First-principles data

Compound & Theory & Mean atomic volume [Å³/atom] \\
\hline
L12 Al3Lu & PBEsol & 17.8 \\